DFT results

According to r2SCAN+rVV10, the BaRh₂Se₄ (201) surface [No. 59] has a γ_surf of 0.79 J/m².

At the DFT (r2SCAN) level, the Rb₇TlCrMo₇Sb₈O₄₈ (010) surface [No. 8] (spin-unpolarized) shows a γ_surf of 1.15 J/m².

According to DFT (r2SCAN), the V₃Ge₅As (001) surface [No. 5] has a γ_surf of 1.16 J/m².

According to DFT (r2SCAN), the PrB₂C₂ (102) surface [No. 127] has a γ_surf of 1.76 J/m².

At the DFT (r2SCAN) level, the BeGaAlGeN₄ (112) surface [No. 82] (remark: may be polar) shows a γ_surf of 3.19 J/m².

According to DFT (r2SCAN), the (0001) surface of Ta4Pt2C3 [P-3m1] has a γ_surf of 1.29 J/m².

At the DFT-PBEsol level, the Pd₂HfGa (112̄1) surface [No. 194] shows a γ_surf of 1.86 J/m².

According to DFT-PBEsol, the Zr₃V₂Si₃C (101̄0) surface [No. 193] has a γ_surf of 2.22 J/m².